Computed values

According to r2SCAN+rVV10, C16H15ClN2OS in P-1 has a n(N 2p) per atom summed over filled states of 3.6, a nitrogen 2p band centre (filled states only, valence band top at zero) of -6.13 eV, a n(S 3p) per atom summed over filled states of 4.4, a sulfur 3p band centre (filled states only, valence band top at zero) of -1.19 eV, a n(Cl 3p) per atom summed over filled states of 5.1 and a chlorine 3p band centre (filled states only, valence band top at zero) of -3.41 eV. According to r2SCAN+U+rVV10, (H3O)FeMo2O8·2H2O in P1 has a n(H 1s) per atom summed over filled states of 0.4 and a hydrogen 1s band centre (filled states only, valence band top at zero) of -7.40 eV. At the DFT-r2SCAN level, TlTaTeO6 in P312 shows a n(Te 5s) per atom summed over filled states of 0.7, a tellurium 5s band centre (filled states only, valence band top at zero) of -9.96 eV, a n(Te 5p) per atom summed over filled states of 1.2, a tellurium 5p band centre (filled states only, valence band top at zero) of -6.09 eV, a n(O 2p) per atom summed over filled states of 4.9 and an oxygen 2p band centre (filled states only, valence band top at zero) of -3.12 eV. At the r2SCAN+U level, Tl4VF7 in C2/m shows a n(F 2p) per atom summed over filled states of 5.6 and a fluorine 2p band centre (filled states only, valence band top at zero) of -4.49 eV. At the DFT-r2SCAN level, NiRh2Pt6 in C2/m shows a n(Ni 3d) per atom summed over filled states of 8.6, a barycentre of the filled part of the Ni 3d band referenced to the Fermi energy of -2.64 eV, a n(Rh 4d) per atom summed over filled states of 8.2, a barycentre of the filled part of the Rh 4d band referenced to the Fermi energy of -2.85 eV, a n(Pt 5d) per atom summed over filled states of 8.9 and a barycentre of the filled part of the Pt 5d band referenced to the Fermi energy of -3.61 eV. According to DFT-r2SCAN, Co3Ni2Pd in C2/m has a n(Co 3d) per atom summed over filled states of 7.7, a barycentre of the filled part of the Co 3d band referenced to the Fermi energy of -2.84 eV, a n(Ni 3d) per atom summed over filled states of 8.8, a barycentre of the filled part of the Ni 3d band referenced to the Fermi energy of -2.19 eV, a n(Pd 4d) per atom summed over filled states of 9.3 and a barycentre of the filled part of the Pd 4d band referenced to the Fermi energy of -3.84 eV. At the DFT-r2SCAN level, BaAuInGa2 in Imm2 shows a n(In 5p) per atom summed over filled states of 2.2, a barycentre of the filled part of the In 5p band referenced to the Fermi energy of -3.16 eV, a n(Ga 4s) per atom summed over filled states of 1.3, a barycentre of the filled part of the Ga 4s band referenced to the Fermi energy of -5.94 eV, a n(Ga 4p) per atom summed over filled states of 2.3 and a barycentre of the filled part of the Ga 4p band referenced to the Fermi energy of -2.80 eV. At the DFT-r2SCAN level, Ti6NbPd5 in Immm shows a n(Ti 3d) per atom summed over filled states of 2.8, a barycentre of the filled part of the Ti 3d band referenced to the Fermi energy of -2.00 eV, a n(Nb 4d) per atom summed over filled states of 4.7, a barycentre of the filled part of the Nb 4d band referenced to the Fermi energy of -1.69 eV, a n(Pd 4d) per atom summed over filled states of 9.2 and a barycentre of the filled part of the Pd 4d band referenced to the Fermi energy of -4.11 eV. At the r2SCAN+rVV10 level, Ba2Sb2O2Se3 in C2/m shows a n(Ba 5p) per atom summed over filled states of 5.9, a barium 5p band centre (filled states only, valence band top at zero) of -12.44 eV, a n(Sb 5s) per atom summed over filled states of 1.7, an antimony 5s band centre (filled states only, valence band top at zero) of -7.90 eV, a n(Sb 5p) per atom summed over filled states of 1.9 and an antimony 5p band centre (filled states only, valence band top at zero) of -3.94 eV. At the DFT-r2SCAN level, Cu15Zn4Ge in P4/mmm shows a n(Cu 3d) per atom summed over filled states of 9.8, a barycentre of the filled part of the Cu 3d band referenced to the Fermi energy of -3.27 eV, a n(Zn 3d) per atom summed over filled states of 10, a barycentre of the filled part of the Zn 3d band referenced to the Fermi energy of -7.74 eV, a n(Ge 4s) per atom summed over filled states of 1.6 and a barycentre of the filled part of the Ge 4s band referenced to the Fermi energy of -9.10 eV. At the DFT-r2SCAN level, Sc5Mg4Al in P4/mmm shows a n(Sc 3d) per atom summed over filled states of 2.1, a barycentre of the filled part of the Sc 3d band referenced to the Fermi energy of -1.02 eV, a n(Al 3p) per atom summed over filled states of 2.7 and a barycentre of the filled part of the Al 3p band referenced to the Fermi energy of -2.25 eV. According to r2SCAN+rVV10, YTeCl in Pmmn has a n(Y 4d) per atom summed over filled states of 1.7, a n(Te 5s) per atom summed over filled states of 1.7, a tellurium 5s band centre (filled states only, valence band top at zero) of -10.45 eV, a n(Te 5p) per atom summed over filled states of 4.6, a tellurium 5p band centre (filled states only, valence band top at zero) of -1.91 eV and a n(Cl 3p) per atom summed over filled states of 5.4.